r2SCAN predicts that Ni4RhPt4 (I4/mmm) has a site moments (Ni) of 1.00 μB, a site moments (Rh) of 1.10 μB and a site moments (Pt) of 0.40 μB. r²SCAN+rVV10 gives C9H15GdO12 (Cc, monoclinic) a site moments (Gd) of 6.89 μB.